Calculated properties

| crystal | space group | system | theory | remark | result |
|---|---|---|---|---|---|
| orthorhombic C3H3IO2 | Cmce | under 0.5 GPa pressure | r2SCAN+D3(BJ) | - | hole mass (harmonic mean over directions) 2.973 m_e |
| cubic SrSiCl6 | Fm-3m | - | PBEsol | doubtful | hole mass (harmonic mean over directions) 2.082 m_e |
| Mg4Zn3O7 | R-3m | -3% biaxial strain in the (0001) plane, other dimensions held | r²SCAN | - | hole mass (harmonic mean over directions) 1.214 m_e; energy relative to the unstrained cell 25.65 meV/atom; mean in-plane stress, positive in tension -15.20 GPa |
| triclinic C14H4Br10 | P-1 | - | HSE06+D3 | doubtful | hole mass (harmonic mean over directions) 2.062 m_e |
| orthorhombic PbTiO3 | Amm2 | - | MS2 | - | hole mass (harmonic mean over directions) 0.445 m_e |
| orthorhombic SnZrO3 | Amm2 | - | WC | - | hole mass (harmonic mean over directions) 0.537 m_e |
| monoclinic RuO4 | C2/c | - | BEEF-vdW | doubtful | hole mass (harmonic mean over directions) 5.421 m_e |
| rhombohedral LiMgSeH | R-3m | - | r²SCAN | - | hole mass (harmonic mean over directions) 0.772 m_e |